Calculated properties

LiNpSe2 (space group R-3m) / r2SCAN shifted to the HSE06 gap / α_direct at λ = 589 nm: 20 per μm
KAlH2 (space group Cmcm) / r2SCAN shifted to the HSE06 gap / α_direct at λ = 589 nm: 17 per μm
Rb2HgTeS (space group P21/m) / r2SCAN+rVV10 shifted to the HSE06 gap / α_direct at λ = 589 nm: 4.9 per μm
Bi2S2ICl (space group Pmm2) / r2SCAN shifted to the HSE06 gap with spin–orbit coupling / α_direct at λ = 589 nm: 29 per μm